Calculated properties

| Formula | Space group | Theory | Result |
|---|---|---|---|
| LiSi3As3 | Pnma | r2SCAN+rVV10 | K_0 33 GPa |
| calcium lanthanum cerium nitride (CaLa2CeN4) | C2/m | DFT (r2SCAN) | mass per unit volume 6.21 g/cm^3; energy relative to competing phases 30 meV atom⁻¹; energy of cohesion 5.63 eV atom⁻¹ |